Simulation summary

| formula | symmetry | functional | result |
|---|---|---|---|
| monoclinic CsO12P4Y | #14 | r2SCAN | elastic constant C11 97.8 GPa; elastic constant C12 38.9 GPa; elastic constant C13 34.7 GPa; elastic constant C22 119 GPa; elastic constant C23 51.8 GPa; elastic constant C33 130 GPa |
| LiCl2 | P-1 | r²SCAN+rVV10 | electron effective mass for density of states calculations 11 m_e; effective conduction band density of states (300 K) 9.2e+20 cm^-3; energy of the next conduction band above the lowest one 3.96 eV; hole effective mass 2.1 m_e; hole density-of-states effective mass 6.9 m_e; effective valence band density of states (300 K) 4.5e+20 cm^-3 |
| monoclinic Ir2MnNa2S6 | #12 | r2SCAN | effective hole mass along a direction 11° from the a axis 0.60 m_e; hole eff. mass (b direction) 1.5 m_e; m_h at 11° to the (001) plane normal 2.8 m_e |
| rhombohedral CaMg2Pd4Sc | #166 | r2SCAN | calcium electric field gradient (V_zz) -0.79 ×10²¹ V/m²; quadrupole asymmetry parameter for calcium 0.00; absolute value of the nuclear quadrupole coupling constant of calcium 0.776 MHz; highest Ca NQR frequency 0.166 MHz; scandium electric field gradient (V_zz) -0.59 ×10²¹ V/m²; quadrupole asymmetry parameter for scandium 0.00 |
| orthorhombic AgInLa2Te5 | #36 | r²SCAN+rVV10 | computed direct band gap 0.94 eV; computed band-gap energy (incl. SOC) 0.74 eV |
| RbKCd2Cl6 | Cmcm | r²SCAN+rVV10 | energy above the hull (EAH) 92 meV per atom; cohesion energy 2.96 eV atom⁻¹; theoretical density 3.09 g/cc |
| ScRu6Ga5 | Cmmm | r2SCAN | average Bader volume of Sc 9.1 Å³; average Bader volume of Ru 16.8 Å³; average Bader volume of Ga 11.4 Å³ |
| orthorhombic ordered Hf2.5Ti2.5Si3 | #38 | r2SCAN | ρλ product along the least favorable axis 30.3 ×10⁻¹⁶ Ω m² |